First-principles data

rutile-type ZrO₂ by GGA-PBEsol => heat of formation -3.49 eV/atom [observed: ZrO2 (phase not stated): formation enthalpy -1090 kJ/mol (298 K)]
SnSc₂Se₄, ultrathin sheet by PET-OMat-S (machine-learned potential) (remark: doubtful: it includes the strain energy of another functional's geometry) => heat of formation -1.27 eV/atom
Li₂AsTaO₆ in #146 by DFT-LDA => heat of formation -2.40 eV/atom
alarsite (AlAsO₄) by MACE-MPA-0 (machine-learned potential) => heat of formation -2.15 eV/atom [observed: formation enthalpy -1431.1 kJ/mol (298.15 K)]
TaCoCr in #156 by RPBE (remark: doubtful: it includes the strain energy of another functional's geometry) => heat of formation 0.18 eV/atom
Ta₃Mo₃C₄ in #156 by RPBE (remark: doubtful: it includes the strain energy of another functional's geometry) => heat of formation -0.31 eV/atom
Na3TaS4 in I-43m by PET-OMat-S (machine-learned potential) => heat of formation -1.13 eV/atom
Rb₂AgSbI₆ in #123 by WC => heat of formation -1.10 eV/atom
Sb₂B₃N₅ in #42 by rev-vdW-DF2 => heat of formation -0.03 eV/atom
NbTi₃Si₄ in #47 by LAK (remark: doubtful: it includes the strain energy of another functional's geometry) => heat of formation -0.39 eV/atom
Ca₃NiTaO₇ in #107 by PBE+U => heat of formation -2.86 eV/atom
Ba₂ZrSnO₆ in #123 by GGA-PBE => heat of formation -2.69 eV/atom